First-principles data

Within PBEsol, the band of the O-H stretch of hydrogen-bonded OH bonded to Ga and In (one mode per cell) at the reacting site before the step O-H* + HfCl4 → O-HfCl3* + HCl on amorphous InGaZnO₄ with 6.9 OH/nm² (1.2 nm² cell) (remark: not checked against measurements; one small patch, and a learned potential made the glass) is found to have an IR intensity per cell from the dynamic dipole normal to the surface of 8.9 km/mol.

Within PBE0-D4//rev-vdW-DF2, solid Lu(bipy)(C6H9O2)3 (C6H9O2 has SMILES CCC(=O)C=C(C)[O-]) (molecular crystal, space group P21/c, 4 formula units per primitive cell, hypothetical packing copied from the Er analogue) (remark: the same calculation in rev-vdW-DF2 missed its lab check on differences between like compounds) is found to have a static sublimation energy without vibrational contributions of 189.3 kJ mol⁻¹, a latent heat of sublimation at 298 K, estimated by subtracting 2RT from the static energy of 184.4 kJ mol⁻¹ and a ΔE_disp (D4 part of the static sublimation energy) of 193.1 kJ mol⁻¹.

Within LAK on r2SCAN geometries, an H atom (neighbours Ga at 1.68 Å (which has 3 O), Ga at 1.68 Å (3 O); nearest O at 2.68 and 2.70 Å; H at 2.23 Å) at an O vacancy holding two H (charge 0; as two H on metals; the missing O was bonded to 3 Ga; nearest metals Ga at 1.9 Å, Ga at 2.0 Å, Ga at 2.1 Å, Ga at 3.7 Å and Ga at 3.9 Å) in amorphous indium gallium oxide with an atomic In:Ga ratio of 1:5 (remark: such values missed their lab check, which had only other elements; a learned potential made the glass) is found to have a ²H NMR quadrupolar coupling parameter C_Q of 0.089 MHz and an EFG asymmetry parameter η of 0.24.

Within r2SCAN + harmonic transition-state theory, He interstitial migration in AlTi in P4/mmm, #123 (in the fastest direction, along [001], under 1 bar of He, as if the solution stayed dilute and no compound formed) (remark: not checked against measurements; run without spin, though r2SCAN would give the crystal moments) is found to have a log10 permeability in atoms/(m·s) at 100 °C of -35.8, a log10 permeability in atoms/(m·s) at 400 °C of -12.5 and a log10 permeability in atoms/(m·s) at 800 °C of -1.7.

Within r2SCAN molecular dynamics, one impact of a neutral 25 eV He atom on bare W(100) surface (incident along the normal, on a line that passes 1.81 Å from W at the top and 1.89 Å from W at the top, slab at 0 K) (remark: one trajectory, not a mean) is found to have a max. He depth relative to the highest host atom (positive below, negative above) of 4.27 Å and a minimum projectile–W distance along the trajectory of 1.02 Å.

Within rev-vdW-DF2, one Sb atom replacing one Al atom 5.7 Å under the Al-terminated (100) face of NiAl (remark: this method missed its lab check on pure metals; the clean slab may be magnetic) is found to have a ΔE for host + SbH₃(g) → host with Sb in place of one Al + 3/2 H₂(g) + Al(s) of 0.73 eV.

gaseous Al(MeCp) (name: (methylcyclopentadienyl)aluminium) was studied in binary-encounter-Bethe (BEB) theory on G0W0 levels//ωB97X-D3(BJ) (remark: not checked against measurements), where its position of the maximum in the electron ionisation cross-section equals 64 eV.

The reaction N-H* + SiMe2(OMe)2 → N-SiMe2(OMe)* + MeOH (first ligand exchange) on β-Si3N4(0001) with 6.0 NH2 and 6.0 NH per nm² (1.50 nm² cell) was studied in HSE06-D3(BJ)//r2SCAN+rVV10, where its calculated thin-slab band gap including surface states before the reaction equals 4.14 eV, its highest occupied orbital energy E_HOMO of the unreacted slab (vacuum level at zero) equals -4.87 eV, its lowest unoccupied eigenvalue of the slab prior to the step (E_vac = 0) equals -0.73 eV, its calculated HOMO–LUMO gap of the thin slab at the TS (including surface states) equals 4.36 eV, its calculated HOMO–LUMO gap of the thin slab after reaction (including surface states, any gaseous by-product removed) equals 4.13 eV and its E_HOMO (slab, vs. vacuum, after reaction, any gas product removed) equals -4.82 eV.

Within harmonic transition-state theory on RPBE//rev-vdW-DF2, the reaction CH3OH* → CH3O* + H* on Mo(321) precovered with 6.3 I per nm² (1.11 nm² cell) (remark: the layer rearranges into a higher form than its reference, and a lower one may exist) is found to have a log10 k_fwd (s⁻¹) at 200 °C of 5.2, a log10 k_fwd (s⁻¹) at 300 °C of 6.4, a log10 k_fwd (s⁻¹) at 400 °C of 7.3 and a log10 kb (s⁻¹ per site, unit coverages) at 300 °C of -2.2.

Within PBEsol, ZrO₂:(Mg,W) in the polar Pca2₁ phase, on 6.25% and 6.25% of cation sites respectively (stress-free, one quasi-random Zr28Mg2W2O64 cell, uniform polarization reversal through the tetragonal structure) (remark: not checked against measurements) is found to have an energy barrier for polarization reversal of 31.5 meV per formula unit, a ΔE between final and initial polarization states, E_final − E_initial, with dopants kept on their original sites of -2.1 meV per formula unit and a spontaneous polarisation along c, taken as half the switched charge of 53.4 μC/cm².

A C atom (in C9H17HfN2; bonded to 3 H and N; 2.7 Å above the adsorbate-free surface's top heavy atom; one of 2 alike) of reacted HfCp(NMe2)3 (split into C9H17HfN2 (on Al and N) and C2H6N (on Al)) on clean AlN(101̄0) surface (coverage 0.59 per nm²) was studied in r2SCAN on r2SCAN+rVV10 geometries (remark: other products may be lower), where its net Bader charge of the carbon atom in the ground state equals 0.33 e, its net Bader charge of the core-ionized carbon atom, core-hole charge included equals -0.79 e and its Bader electrons gained by the adsorbate upon core-hole creation (overestimates the charge transfer) equals 0.18.

Within r2SCAN, an O atom (bonded to 3 In; 2.59 Å from the defect) at interstitial H (charge -1; as H on metal; nearest metals In at 1.9 Å, In at 1.9 Å, Zn at 2.3 Å, In at 2.7 Å and Ga at 3.3 Å) in amorphous phase of In-Ga-Zn-O with 3:2:1 cation stoichiometry (remark: not checked against measurements; a learned potential made the glass; usually not the lowest form at this charge; without the cell's charged background, about 0.2 eV higher per unit of positive charge; with the core hole its sign may differ) is found to have an initial-state O 1s core-level binding energy shift relative to the O average in the defect-free film of -0.40 eV and an initial-state contribution to the O 1s binding energy shift, referenced to the same atom with no defect present of -0.07 eV.

CH₃ coadsorbed with a pre-existing CH₃CH(CH₃)O adlayer (4.4 per nm²) on Si-terminated C54-TiSi₂(111) (1.36 nm² cell) was studied in optB88-vdW//rev-vdW-DF2 (remark: the same calculation in rev-vdW-DF2 missed its lab check on clean surfaces; the surface itself rearranges; the layer rearranges into a higher form than its reference, and a lower one may exist; an adsorbed state may be short-lived; the layer has a lower arrangement that the search missed; the search may have missed a lower arrangement of the layer), where its adsorption energy E_ads (negative = bound) equals -1.81 eV and its adsorption energy relative to that on the clean surface (positive = destabilized) equals 0.30 eV.

Within r2SCAN, Si₃Ge (P-4m2) doped with antimony to 3.8×10²⁰ cm⁻³ (1.04% of the silicon sites) (ordered alloy, periodic array of neutral dopants, site beside 2 Si and 2 Ge, at the undoped r2SCAN lattice, a competing form, moved to the site beside 4 Si, site symmetry -42m) (remark: not checked against measurements) is found to have an energy relative to the favoured configuration with site symmetry mm2 of 0.09 eV, a mean Sb nearest-neighbour bond length of 2.563 Å and a Sb off-centering distance of 0.00 Å.

Within HISS, the C–Al complex (Cᵢ–Al_Si) in c-Si (net spin 1 μB at charge 0 and 0 μB at charge -1, in a metastable form at charge -1) (remark: such values missed their lab check) is found to have a relaxation energy in charge state 0, from the equilibrium geometry of charge state -1 of 0.13 eV, an electron–phonon coupling strength (Huang–Rhys factor) in charge state 0, from the geometry of charge state -1 of 3.5, an effective phonon energy ħΩ in charge state 0, along the 0/-1 configuration coordinate of 36 meV, a relaxation energy in charge state -1, from the equilibrium geometry of charge state 0 of 0.13 eV, an electron–phonon coupling strength (Huang–Rhys factor) in charge state -1, from the geometry of charge state 0 of 3.4 and an effective phonon energy ħΩ in charge state -1, along the 0/-1 configuration coordinate of 38 meV.

Within r2SCAN, interstitial copper near the interface between amorphous HfO₂ and the underlying amorphous InGaZn₄O₇ (1.7 Å into the amorphous InGaZn4O7 from interface 2, bonded to 4 O at charge +3, bonded to 3 O + 2 Zn at charge +1) (remark: one site in one model; shallow levels aren't counted; includes a wider rearrangement of the stack; the defect moves or rebonds away from this site; its depth differs with its charge) is found to have a stable charge state q at EF = EV (amorphous InGaZn₄O₇) of 3 e and a stable charge state at the CBM of amorphous InGaZn₄O₇ of 2 e.